1. Co4 adsorbed on single-layer 1T-HfS2, lowest form found, unreacted with the surface: HSE06+D3(BJ)//r2SCAN+rVV10 (remark: the same calculation in r2SCAN+rVV10 missed its lab check; the program warned about an electronic state) binding energy per atom against isolated adatoms (positive if bound) -0.16 eV, binding energy per atom against free atoms (positive if bound) 2.42 eV
2. Mn_4 cluster on the clean m-HfO2(-111) surface, lowest form found, unreacted with the surface: HSE06+D3(BJ)//r2SCAN+rVV10 (remark: the same calculation in r2SCAN+rVV10 missed its lab check; rests on an intact structure that is metastable against reacting with the surface) binding energy per atom against isolated adatoms (positive if bound) 0.45 eV
3. 4-atom Ni cluster on a single sheet of h-BN, lowest form found, unreacted with the surface: HSE06+D3(BJ)//r2SCAN+rVV10 (remark: the same calculation in r2SCAN+rVV10 missed its lab check) binding energy per atom against isolated adatoms (positive if bound) 1.37 eV, binding energy per atom against free atoms (positive if bound) 1.60 eV, energy to split into adsorbed clusters of 2 and 2 atoms 1.61 eV
4. monolayer MoSe2 with an adsorbed Rh_3 cluster, lowest form found, unreacted with the surface: rev-vdW-DF2 (remark: the same calculation in r2SCAN+rVV10 missed its lab check; rests on an intact structure that is metastable against reacting with the surface) binding energy per atom against isolated adatoms (positive if bound) 0.46 eV, energy to detach one atom as an isolated adatom 0.81 eV, energy per atom relative to the bulk metal 2.65 eV, binding energy per atom against free atoms (positive if bound) 3.46 eV
5. 2-atom Cu cluster supported on α-cristobalite SiO2(101) with a single-silanol density of 4.9 nm⁻², lowest form found, unreacted with the surface: rev-vdW-DF2 (remark: the same calculation in r2SCAN+rVV10 missed its lab check) binding energy per atom against isolated adatoms (positive if bound) 1.19 eV, energy to detach one atom as an isolated adatom 2.38 eV, energy per atom relative to the bulk metal 1.95 eV, binding energy per atom against free atoms (positive if bound) 1.65 eV
6. Ni_3/CH3–Si(111) (one CH3 on each top-layer Si atom), lowest form found, unreacted with the surface: rev-vdW-DF2 (remark: the same calculation in r2SCAN+rVV10 missed its lab check; an atom lies within the surface; the flat form isn't level) binding energy per atom against isolated adatoms (positive if bound) 0.17 eV, energy per atom relative to the bulk metal 0.64 eV
7. a 2-atom Au cluster on Cu(111), lowest form found, unreacted with the surface: r2SCAN+rVV10 (remark: this method missed its lab check) binding energy per atom against isolated adatoms (positive if bound) 0.04 eV, energy to detach one atom as an isolated adatom 0.08 eV, energy per atom relative to the bulk metal 0.32 eV, binding energy per atom against free atoms (positive if bound) 3.50 eV
8. monolayer MoS2 with an adsorbed Ni_3 cluster, lowest form found, unreacted with the surface: r2SCAN+rVV10 (remark: this method missed its lab check) binding energy per atom against isolated adatoms (positive if bound) 0.09 eV, energy to detach one atom as an isolated adatom 0.20 eV, energy per atom relative to the bulk metal 1.49 eV, binding energy per atom against free atoms (positive if bound) 3.36 eV
9. Bi ad-cluster of 3 atoms on Mo(110), lowest form found, unreacted with the surface: RPBE (remark: the same calculation in r2SCAN+rVV10 missed its lab check) binding energy per atom against isolated adatoms (positive if bound) -0.12 eV, energy to detach one atom as an isolated adatom -0.23 eV, binding energy per atom against free atoms (positive if bound) 3.62 eV
10. Ru_6/α-Al2O3(0001) (clean surface), lowest form found, unreacted with the surface: DFT (PBEsol) (remark: the same calculation in r2SCAN+rVV10 missed its lab check; the flat form isn't level) binding energy per atom against isolated adatoms (positive if bound) 2.89 eV, energy to detach one atom as an isolated adatom 3.43 eV, energy per atom relative to the bulk metal 2.67 eV, binding energy per atom against free atoms (positive if bound) 5.09 eV, energy to split into adsorbed clusters of 4 and 2 atoms 3.95 eV, energy to split into adsorbed clusters of 3 and 3 atoms 4.99 eV
11. rhenium cluster (n = 5) on a graphene support, lowest form found, unreacted with the surface: rev-vdW-DF2 (remark: the same calculation in r2SCAN+rVV10 missed its lab check) binding energy per atom against isolated adatoms (positive if bound) 4.17 eV, energy to detach one atom as an isolated adatom 5.86 eV, energy per atom relative to the bulk metal 3.72 eV, binding energy per atom against free atoms (positive if bound) 4.36 eV, energy to split into adsorbed clusters of 3 and 2 atoms 5.70 eV
12. a 3-atom Ti cluster on monolayer WSe2, lowest form found, unreacted with the surface: rev-vdW-DF2 (remark: the same calculation in r2SCAN+rVV10 missed its lab check; rests on an intact structure that is metastable against reacting with the surface) binding energy per atom against isolated adatoms (positive if bound) 1.49 eV, energy to detach one atom as an isolated adatom 3.15 eV, energy per atom relative to the bulk metal 2.12 eV, binding energy per atom against free atoms (positive if bound) 3.26 eV
13. monolayer WS2 with an adsorbed Mn_6 cluster, lowest form found, unreacted with the surface: rev-vdW-DF2 (remark: the same calculation in r2SCAN+rVV10 missed its lab check) binding energy per atom against isolated adatoms (positive if bound) 1.36 eV, energy to detach one atom as an isolated adatom 2.14 eV, binding energy per atom against free atoms (positive if bound) 1.99 eV, energy to split into adsorbed clusters of 3 and 3 atoms 2.53 eV
14. Ta_3 on clean tetragonal W2N(001) (β-Mo2N structure), lowest form found, unreacted with the surface: r2SCAN+rVV10 (remark: this method missed its lab check; rests on an intact structure that is metastable against reacting with the surface; the slab's magnetism may be an artefact; the surface is metastable, as it has a lower form) binding energy per atom against isolated adatoms (positive if bound) 0.56 eV, energy to detach one atom as an isolated adatom 1.13 eV, energy per atom relative to the bulk metal 1.02 eV, binding energy per atom against free atoms (positive if bound) 7.28 eV
15. W6 adsorbed on single-layer 1T-PtSe2, lowest form found, unreacted with the surface: HSE06+D3(BJ)//r2SCAN+rVV10 (remark: the same calculation in r2SCAN+rVV10 missed its lab check; a larger cell may hold a lower, longer shape; includes a reaction with the surface; rests on an intact structure that is metastable against reacting with the surface) binding energy per atom against isolated adatoms (positive if bound) -1.25 eV
16. clean ZrN(100) surface with an adsorbed Pt_6 cluster, lowest form found, unreacted with the surface: r2SCAN+rVV10 (remark: this method missed its lab check; a larger cell may hold a lower, longer shape) binding energy per atom against isolated adatoms (positive if bound) 0.50 eV, energy to detach one atom as an isolated adatom 0.89 eV, energy per atom relative to the bulk metal 0.30 eV, binding energy per atom against free atoms (positive if bound) 5.81 eV, energy to split into adsorbed clusters of 4 and 2 atoms 1.19 eV, energy to split into adsorbed clusters of 3 and 3 atoms 1.13 eV